DFT results

[N12] Ti2InN (P63/mmc), Ba substituting for Ti, 1 in 16: electronic density of states near the Fermi level (within about 0.4 eV) = 0.593 states/eV per atom
[MS0] Zr3Ti5N8 (R-3m), O substituting for N (site 1 of 4), 4.17% O: electronic density of states near the Fermi level (within about 0.4 eV) = 0.378 states/eV per atom
[r²SCAN] VMo2CrN4 (P-6m2, #187), W dopant on a Mo site (W_Mo), sublattice concentration 1/8: electronic density of states near the Fermi level (within about 0.4 eV) = 0.471 states/eV per atom
[HSE] YMnB4 (Pbam, #55): electronic density of states near the Fermi level (within about 0.4 eV) = 0.176 states/eV per atom, spin polarization near the Fermi level = 23.12 %, highest spin magnetic moment among all atomic sites = 2.514 μB
[r²SCAN] Sc3Zn2In (P4/mmm, #123), Nb dopant on a Sc site (Nb_Sc) (8-fold site), sublattice concentration 1/12: electronic density of states near the Fermi level (within about 0.4 eV) = 0.631 states/eV per atom
[r2SCAN+rVV10] Mg10Zn2Sc (P-1, #2), widely separated impurity pair: electronic density of states near the Fermi level (within about 0.4 eV) = 0.383 states/eV per atom, E_int of the pair (< 0 for attraction) = -0.076 eV
[WC] Ba9SrCa2 (P4/mmm, #123), neutral O interstitial (O_i), periodic cell with 24 atoms: electronic density of states near the Fermi level (within about 0.4 eV) = 1.062 states/eV per atom
[AM05] La2Ir4CuGa3 (P-4m2, #115), neutral vacancy on the Ir sublattice (V_Ir) (site 2 of 3), periodic cell with 30 atoms: electronic density of states near the Fermi level (within about 0.4 eV) = 0.497 states/eV per atom
[HSE] Ti2Mo5 (R-3m), Pb substituting for Mo (site 2 of 3), 1 in 20: electronic density of states near the Fermi level (within about 0.4 eV) = 0.636 states/eV per atom
[SCAN+rVV10] NbS (P3m1), Na substituting for Nb, 1 in 18: electronic density of states near the Fermi level (within about 0.4 eV) = 0.550 states/eV per atom
[HSE] Nb3WSi2C6 (P3m1, #156), neutral vacancy on the C sublattice (V_C) (site 5 of 6), periodic cell with 36 atoms: electronic density of states near the Fermi level (within about 0.4 eV) = 0.314 states/eV per atom
[optB88-vdW] Sc3Zr (C2/m, #12): electronic density of states near the Fermi level (within about 0.4 eV) = 1.594 states/eV per atom
[r²SCAN] Mg3RhAl3Si2 (P31m, #157), neutral Mg on the Al site (Mg_Al), periodic cell with 54 atoms: electronic density of states near the Fermi level (within about 0.4 eV) = 0.317 states/eV per atom
[MS1] Co2Pt2PdNi (P4mm, #99): electronic density of states near the Fermi level (within about 0.4 eV) = 0.801 states/eV per atom, spin polarization near the Fermi level = -47.39 %, highest spin magnetic moment among all atomic sites = 2.062 μB
[AM05] Zr3Pt4 (R-3), Pd substituting for Pt (site 1 of 3), 1 in 16: electronic density of states near the Fermi level (within about 0.4 eV) = 0.664 states/eV per atom
[r2SCAN+rVV10] Laves phase RbBi2, Pb dopant on a Bi site (Pb_Bi), sublattice concentration 1/16 (remark: doubtful: the k-mesh, or the interpolation on it, may be too coarse): electronic density of states near the Fermi level (within about 0.4 eV) = 0.294 states/eV per atom